Calculated properties

MnCoGe in Pnma, (001) surface, 10.5 Å film by HSE06 -> net moment 1.60 μB/atom
Co3PtNi3 in P63/m by HSEsol -> net moment 1.26 μB/atom
Fe₄Pt₂Ni in I4mm by PBEsol -> net moment 1.60 μB/atom
CoPt2 in I41/amd by r2SCAN+rVV10 -> net moment 0.94 μB/atom